Formula & Symmetry & Case & Functional & a-axis length [Å] & Lattice parameter c [Å] & D_calc [g/cm³] & Average nearest-neighbor distance ⟨dNN⟩ [Å] & d_min(S–first shell) [Å] & Longest S bond length in the first coordination shell [Å] \\
\hline
ordered GeS₀.₂Se₀.₆Te₀.₂ & R3m & under an applied pressure of 2 GPa & PBEsol & 3.910 & 48.46 & 5.900 & 2.676 & 2.585 & 2.808 \\